amorphous SiO2 with 4.1 Si-CH3 per nm², recoil ejection of O from the surface, kick along the outward normal to the O atom, which has 2 O-Si bonds to the surface and lies 1.86 Å below the highest atom, 1.45 nm² cell at 0 K, one trajectory after a recoil of 10.5 eV
functional: r²SCAN molecular dynamics
remark: a learned potential made the glass
normal component of the O kinetic energy after 86.98 fs: 0.49 eV
normal component of the O kinetic energy after 107.98 fs: 0.48 eV
normal component of the O kinetic energy after 127.48 fs: 0.48 eV

initially bare TiN(100), then modified (N replaced by O: 8.4 per nm²), recoil ejection of O from the surface, kick along the outward normal to the O atom, which has 5 O-Ti bonds to the surface and lies 0.18 Å below the highest atom, 0.71 nm² cell at 0 K, one trajectory after a recoil of 9.712 eV
functional: r²SCAN molecular dynamics
normal component of the O kinetic energy after 49.93 fs: 1.55 eV
normal component of the O kinetic energy after 60.57 fs: 1.40 eV